Simulation summary

1. Li3Pb intermetallic [Fm-3m]: GGA-PBEsol D(E) averaged from about 0.2 eV below to about 0.2 eV above E_F 0.316 states/eV per atom, Fermi-surface average of v_F 8.396 10⁵ m/s
2. WTiO4 (tungsten titanium oxide) [Cmmm], +3% uniaxial strain along [001]: GGA-PBE D(E) averaged from about 0.2 eV below to about 0.2 eV above E_F 0.651 states/eV per atom, stress along the uniaxial loading direction (positive for tension) 6.883 GPa
3. MnFe7 [P2/m]: LDA D(E) averaged from about 0.2 eV below to about 0.2 eV above E_F 1.104 states/eV per atom, spin polarisation near the Fermi level 41.97 %, maximum local spin moment 2.184 Bohr magnetons
4. Al2MnNi [P4/mmm]: GGA-PBEsol D(E) averaged from about 0.2 eV below to about 0.2 eV above E_F 0.474 states/eV per atom, Fermi-surface average of v_F 4.053 10⁵ m/s, spin polarisation near the Fermi level -22.35 %, maximum local spin moment 2.178 Bohr magnetons
5. ScAg2Cd intermetallic [Fm-3m]: WC D(E) averaged from about 0.2 eV below to about 0.2 eV above E_F 0.631 states/eV per atom, Fermi-surface average of v_F 5.173 10⁵ m/s
6. AlW3Mo4 intermetallic [P2]: rVV10 D(E) averaged from about 0.2 eV below to about 0.2 eV above E_F 0.558 states/eV per atom
7. Hg1 Mg1 Se1 Te1 [P4/mmm]: r²SCAN D(E) averaged from about 0.2 eV below to about 0.2 eV above E_F 0.234 states/eV per atom, Fermi-surface average of v_F 7.687 10⁵ m/s
8. GePb2 [I-4m2]: GGA-PBEsol D(E) averaged from about 0.2 eV below to about 0.2 eV above E_F 0.270 states/eV per atom
9. HfCoPt2Si4 (hafnium cobalt platinum silicide) [Pm], on the lattice of HfCoNi2Si4: GGA-PBE D(E) averaged from about 0.2 eV below to about 0.2 eV above E_F 0.391 states/eV per atom
10. Br1 Cd2 Sb1 [R-3m]: GGA-PBE D(E) averaged from about 0.2 eV below to about 0.2 eV above E_F 0.282 states/eV per atom, Fermi-surface average of v_F 6.879 10⁵ m/s
11. B4 Pb1 Zn1 [Pmmm]: GGA-PBE D(E) averaged from about 0.2 eV below to about 0.2 eV above E_F 0.248 states/eV per atom
12. Ge-IV, at 2 GPa: GGA-PBEsol D(E) averaged from about 0.2 eV below to about 0.2 eV above E_F 0.191 states/eV per atom
13. BaZn2 intermetallic [Imma], -3% biaxial strain in the (001) plane: GGA-PBEsol D(E) averaged from about 0.2 eV below to about 0.2 eV above E_F 0.646 states/eV per atom
14. FeCoS2 (iron cobalt sulfide) [Imm2]: GGA-PBE D(E) averaged from about 0.2 eV below to about 0.2 eV above E_F 0.736 states/eV per atom
15. Ta4NbC5 (tantalum niobium carbide) [R-3m], -3% uniaxial strain along [0001]: LDA (VWN) D(E) averaged from about 0.2 eV below to about 0.2 eV above E_F 0.359 states/eV per atom
16. F1 H1 Ti2 [P-4m2]: r²SCAN D(E) averaged from about 0.2 eV below to about 0.2 eV above E_F 0.477 states/eV per atom, Fermi-surface average of v_F 2.211 10⁵ m/s